First-principles data

At the r²SCAN+rVV10 on rescaled rev-vdW-DF2 geometries level, boron interstitial in the subsurface region of W(100) (1.2 B atoms/nm², most stable site up to 2.15 Å deep) (remark: the same calculation in rev-vdW-DF2 missed its lab check on pure metals; a host atom moved far off its site) shows an absorption energy (B taken from gaseous BH3 minus 3/2 H2, negative if exothermic) of -0.71 eV and an energy relative to B on the surface of 1.74 eV.